Computed values

Compound, Space group, System, Theory, Remark, Result
H at the Σ9 (114)[1-10] symmetric tilt grain boundary in fcc Rh, -, "interstitial solute, 0.82×10¹⁴ atoms/cm²", r²SCAN + Landauer transport, this method missed its lab check on pure metals' clean boundaries; may not be converged, solute-induced increase in specific grain boundary resistance 0.005 fΩ m²; resistance-area product 0.414 fΩ m²; mean reflection coefficient for electrons 49.6 %; specific Landauer conductance (per unit area) 1.197 ×10¹⁵ S/m²
amorphous oxide with a metal composition of In:Ga:Zn = 3:2:1, -, "Ga atom (bonded to 4 O at 1.84 to 1.88 Å), no defects, quench #6", r²SCAN, "such values missed their lab check; a learned potential made the glass; the sign means little, as η is near 1", C_Q (e²qQ/h) of ⁷¹Ga -13.6 MHz; electric-field-gradient (EFG) asymmetry η 0.99
reduced-density amorphous InGaZnO4 (ρ = 5.53 g cm⁻³), -, "Zn atom (with a share of the trapped electrons; neighbours O at 1.95, 2.23 and 2.27 Å; nearest metal Ga at 2.40 Å; 1.78 Å from the defect) at an O vacancy with one H 2.7 Å away (charge -1; as H on metal; the missing O was bonded to 1 Ga and 2 Zn; the metals nearest to the vacant site are Ga at 1.4 Å, Zn at 1.8 Å, Ga at 2.9 Å, Zn at 3.4 Å and Ga at 3.7 Å)", r²SCAN, "a learned potential made the glass; metals trap two of the electrons, and in HSE06 such forms are almost never as stable as charge +1", increase in s-electron count within the atomic sphere relative to the same atom without the defect 0.10
monoclinic HfO2(-111) after fluorination to a coverage of 18.3 F/nm², -, "recoil ejection of HfF from the surface, HfF with its bridging ligands kicked collectively along the outward normal, 4 Hf–O + 3 Hf–F + 1 F–Hf bonds to the surface, Hf depth 2.72 Å below the top atom, cell area 1.31 nm², 0 K", r²SCAN, -, mean Bader charge on the bonded F neighbors before the kick -0.74 e; mean Bader charge on the bonded Hf neighbors before the kick 2.73 e; mean Bader charge on the bonded O neighbors before the kick -1.32 e
atomic H adsorbed on Al/Rh-terminated RhAl(110) precovered with 6.9 Cl per nm², -, 1.01 nm² cell, optB88-vdW//rev-vdW-DF2, the same calculation in rev-vdW-DF2 missed its lab check on clean surfaces, "ΔE_form, H2(g) reference -0.25 eV; ΔΔE_ads vs. clean surface (positive = weaker binding) 0.19 eV"
amorphous Ga2O3, -, "O atom (bonded to 3 Ga; 2.50 Å from the defect) at interstitial H (charge -1; as a hydroxyl; nearest metals Ga at 2.3 Å, Ga at 2.5 Å, Ga at 2.7 Å, Ga at 2.8 Å and Ga at 3.0 Å)", r²SCAN, "not checked against measurements; a learned potential made the glass; metals trap two of the electrons; includes a lasting rearrangement of the glass; without the cell's charged background, about 0.2 eV higher per unit of positive charge; with the core hole its sign may differ", "initial-state O 1s core-level shift (CLS) from the mean O binding energy in the defect-free film -0.46 eV; initial-state contribution to the O 1s binding energy shift, referenced to the same atom with no defect present 0.27 eV"
GeS2 glass, -, "reaction Ge-S + NH3 → Ge-NH2 + H-S of one molecule with one Ge-S bond, transition state for attack on a representative 2.23 Å Ge–S bond, attacked Ge coordinated by 4 S, leaving S by 2 Ge at 109° to that bond", r²SCAN+rVV10, a learned potential made the glass; a higher saddle may lie on the way, imaginary vibrational frequency with the remaining glass atoms frozen 200 cm⁻¹; Ge···S separation of the attacked centre and the leaving atom 3.14 Å; distance from the molecule-derived N to the attacked Ge site 1.85 Å; distance of the transferred hydrogen atom from the molecule's nitrogen atom 2.01 Å; d(S_leaving–H_transferred) 1.37 Å
chd adsorbed on Mo(110) precovered with 5.3 Br per nm², -, "1.12 nm² cell, chd: 1,3-cyclohexadiene", rev-vdW-DF2, "the layer rearranges into a higher form than its reference, and a lower one may exist", q_ads (Bader) -0.91 e; adsorbate-induced work function change -0.16 eV; wavenumber of the stiffest harmonic adsorbate mode 3037 cm⁻¹
reaction Ru(acac)3* + H* → Ru(acac)2* + Hacac* on Al/Ru-terminated RuAl(110), -, "Hacac: acetylacetone (enol), acac: acetylacetonate", RPBE//rev-vdW-DF2, this method puts whole depositions too far uphill, reaction energy with each species adsorbed separately 0.16 eV
CoSi2, Fm-3m, "cleavage through a sheet of Hf on Co sites in the (111) plane, CaF2-type structure, Hf areal density 2.05 nm⁻² or 1 per 4 in-plane primitive cells, neutral supercell, cut between layers spaced 1.53 Å, Si outermost on both faces", r²SCAN+rVV10 on r²SCAN geometries, not checked against measurements, "E_seg per Hf atom (bulk → relaxed cleavage surface, negative values weaken cohesion) -1.78 eV; relaxed (W_sep − W_sep,pure)/W_sep,pure -15.2 %; energy per unit cross-sectional area to cleave into two relaxed surfaces 3.26 J m⁻²"
MgO, -, "Ti-vacancy pair (Ti_{Mg}–V_{O}), charge state +1, total spin 1/2, approximate point group C2v", PBEsol on HSE06 geometries, -, summed spin population Σρ(Mg) 0.03 electrons; summed spin population Σρ(O) 0.11 electrons; summed spin population Σρ(Ti) 0.86 electrons
clean amorphous Al2O3, -, "surface Al atom (bonded to 3 O, and to Cl of the adsorbate; 0.1 Å below the adsorbate-free surface's top heavy atom) beside reacted SiMe3Cl (split into C3H9Si (on O) and Cl (on Al)), adsorbed at a surface density of 0.90 × 10¹⁴ per cm²", r²SCAN+rVV10, "one small patch, and a learned potential made the glass; other products may be lower", Al-O bond length (min) 1.72 Å; length of the longest aluminum–oxygen bond 1.83 Å; d(Al–Cl_ads) 2.14 Å
one Al adatom on the Ru(0001) surface biaxially compressed by 3%, -, -, r²SCAN+rVV10, -, "minimum adatom–Ru distance in the ground-state adsorption geometry 2.46 Å; adatom height at the lowest-energy site, relative to the outermost atom of the clean surface 1.91 Å; Bader charge at the most stable site 1.18 e; size of the adatom's Hirshfeld spin moment at its lowest-energy binding site 0.00 μB; energy in the hcp hollow less that in the fcc hollow -0.083 eV"
Au_i in amorphous InGaZnO4, -, mean over the most stable site of each cell, HSE06 on r²SCAN geometries, not checked against measurements; a learned potential made the glass, (+/3+) level relative to the valence band maximum 1.04 eV
SiC, P63mc, "Sc on Si's site at the Si core of the basal 90° Shockley partial, 4H polytype, Burgers vector 1/3⟨1-100⟩, line along ⟨11-20⟩, glide plane (0001), core structure: glide set, with the single-period reconstruction, one defect per 12.3 Å of line", r²SCAN, -, "d_min(Sc–X) in bulk, X = any neighboring atom, charge state -1 2.11 Å; q_Löwdin(Sc), bulk, defect charge -1 1.06 e"
Al7BN8, Cm, "W interstitial (W_{i}), ordered alloy", DD-RSH-CAM, a lower state may be missing; this method missed its lab check on levels, full width at half maximum of the emission band at room temperature for electron capture at charge +1 0.69 eV
the reaction Zr(CH3C(CH2)CH3)CpCl2* → ZrCpCl2* + CH3C(CH2)CH3* on Al-terminated D023-ZrAl3(110), -, -, optB88-vdW//rev-vdW-DF2, the same calculation in rev-vdW-DF2 missed its lab check; a bond is so stretched that an adsorbate may be little more than its pieces, activation energy from the adsorbed reactant 0.25 eV
the aqueous cleavage of the Mo-O bond of MoO2(OH)-OMoO2OH (a cluster model of MoO3) by OH⁻, -, "2 further explicit waters, etchant at 1 mol/L, hydrolysis", ωB97M-V/SMD//B3LYP-D4, "this method missed its lab check; the metal has fewer neighbors than in many solids, so may react far more easily than its film; the metal may hold too few waters; ωB97M-V's barriers on metals are below measured ones; forms with a further bridge, which can be much lower, were left out", "ΔG‡ at 25 °C (maximum rise in G from the reactants or any prior minimum) 25.7 kJ/mol; log10 k (Eyring, per bond, k in s⁻¹, 25 °C, 1 M etchant) 8.3"
SiHBr adsorbed on the Si-terminated Mo5Si3(110) surface, -, -, rev-vdW-DF2, -, nearest surface Mo distance from adsorbate Si 2.51 Å; length of the Si–H bond in the adsorbed state 1.50 Å; length of the Si–Br bond in the adsorbed state 2.29 Å
amorphous In-Ga oxide (In:Ga = 2:1), -, "O atom (bonded to 3 In at 2.09 to 2.15 Å), defect-free, quenched sample 6", HSE06 on r²SCAN geometries, such values missed their lab check; a learned potential made the glass, C_Q(¹⁷O) 4.66 MHz
Si, -, "C-Zn pair (C_{Si}–Zn_{Si}), charge-state-specific ground-state geometry", HSE, the spin is unsure, lowest eigenvalue of the elastic dipole tensor in charge state 0 (positive for lattice expansion) -16.3 eV; intermediate eigenvalue of the elastic dipole tensor in charge state 0 (positive for lattice expansion) -16.3 eV; largest principal value of the elastic dipole tensor in charge state 0 (positive for lattice expansion) -4.9 eV
interstitially incorporated H close to where the SiO2 film meets the Si(001) substrate in model 2, -, "3.9 Å inside a-SiO2 from interface 1, H coordination number 1 (q = +1) and 1 (q = -1)", r²SCAN, one site in one model; shallow levels aren't counted; its rebonding leaves an atom further out short of a bond; the defect moves or rebonds away from this site, charge state of lowest formation energy with EF at the silicon valence band edge 0.00 e; charge state of lowest formation energy at the Si conduction band minimum -1 e
TaAs, I41md, "free-standing 0.59 nm thick (001) film, 4 atomic layers thick, inequivalent surfaces, Ta-terminated top covered by an ordered hydrogen overlayer at 8.4 atoms nm⁻²", PBEsol on rescaled r²SCAN geometries, functionals differ widely on its moments, electronic density of states D(EF) per atom of the conducting material 0.881 states/(eV atom)
H-terminated Ge(100)-(2×1) (one H per dimer atom), -, "etch step (*Ge)2(*GeH)GeBr + HF(g) → (*Ge)2GeBrF + *GeH2 (HF breaking the Ge-Ge dimer bond), computational cell spanning 1.28 nm² in the surface plane", transition-state theory on HSE06-D3(BJ)//r²SCAN+rVV10 with a ωB97M-V cluster correction, r2SCAN+rVV10 missed its lab check on barriers, log10 of the reaction rate per free site in s⁻¹ from the gas phase at 1 Torr and 25 °C -19.8; log10 of the reaction rate per free site in s⁻¹ from the gas phase at 1 Torr and 250 °C -9.9; log10 of the reaction rate per free site in s⁻¹ from the gas phase at 1 Torr and 600 °C -4.6; base-10 logarithm of the first-order rate constant in s⁻¹ for reaction of the adsorbed reactant at 25 °C -15.0; base-10 logarithm of the first-order rate constant in s⁻¹ for reaction of the adsorbed reactant at 250 °C -3.2; base-10 logarithm of the first-order rate constant in s⁻¹ for reaction of the adsorbed reactant at 600 °C 3.0